DD-r²SCANH with spin-orbit coupling gives HgZn(AsO₄)(OH) (Pnma, #62) a calculated VBM–CBM gap of 4.34 eV.